r2SCAN predicts that an O atom (bonded to 2 In and 1 Ga; to 2 In and 2 Ga without the defect; 2.25 Å from the defect) at an O vacancy (charge 0; the missing O was bonded to 1 In and 2 Ga; nearest metals Ga at 1.6 Å, Ga at 1.8 Å, In at 2.2 Å, Ga at 3.2 Å and Ga at 3.5 Å) in non-crystalline In-Ga oxide of metal composition In:Ga = 1:2 (remark: not checked against measurements; a learned potential made the glass; with the core hole its sign may differ) has an initial-state O 1s binding-energy shift (relative to its element's mean in the defect-free film) of -0.02 eV and an initial-state O 1s binding-energy shift (relative to the same atom without the defect) of 0.38 eV.